Simulation summary

formula  system  method  remark  lg(k/s⁻¹) per bond from Eyring theory at 80 °C and c(etchant) = 1 mol/L  lg(k/s⁻¹) per bond from Eyring theory at 160 °C and c(etchant) = 1 mol/L
Si-C bond rupture in the SiF3-CH2Cl model cluster by acid hydrolysis with H3O⁺(aq), representing a pristine or plasma-processed low-k film  3 additional explicit water molecules, 1 M etchant, associative mechanism  LC-ωPBE-D3(BJ)/SMD//B3LYP-D4  this method missed its lab check; the change with temperature is unreliable; probably too high, as the hydronium must stay beside the bond  -15.3  -12.0